Computed values

Crystal	Symmetry	Case	Functional	Result
hexagonal BiCuCa	P-62m	-	PET-MAD-S 1.6 (machine-learned potential)	G$_H$ 26.83 GPa; isotropic Young's modulus in the Voigt–Reuss–Hill (VRH) scheme 68.58 GPa; single-crystal elastic constant C11 73.67 GPa; single-crystal elastic constant C12 31.41 GPa; single-crystal elastic constant C13 40.55 GPa; single-crystal elastic constant C33 100.0 GPa
ZrTeS2	Pm	-	r2SCAN+D3(BJ)	volume per atom 23.5 Å³ per atom
tetragonal NbTi$_2$HfN$_4$	P4mm	V$_\text{Ti}^{0}$ (site 1 of 2), 32-atom supercell, referenced to the pure elements	PET-OMat-S (machine-learned potential)	E$_{form}$ 2.44 eV
Ti2Rh6B	Fm-3m	-	DFT-PBEsol	volume per atom 13.2 Å³ per atom